Computed values

With r2SCAN+U, we obtain for LiNi3AlO5 in C2/m a free path beyond which half of the heat is carried at 300 K by the Boltzmann equation in r2SCAN+U of 51.5 nm and a share of the heat-carrying phonons' scattering that is by four-phonon collisions at 300 K by the Boltzmann equation in r2SCAN+U of 10.0 %.